Calculated properties

delafossite copper aluminum oxide (space group R3̄m)
functional: HSE06 hybrid DFT
calculated band gap: 3.52 eV

LiPbCl₃ (lithium lead chloride) (space group R3c)
functional: DD-RSH-CAM with spin-orbit coupling
calculated band gap: 5.43 eV

Al2SiO5 (space group Pnnm)
functional: evGW0
calculated band gap: 8.74 eV
experimental value: band gap = 9.2 eV (andalusite, 300 K, normal-incidence specular reflectance)

TiNF (titanium nitride fluoride) (space group R3̄m)
functional: HSE06 hybrid DFT
calculated band gap: 2.61 eV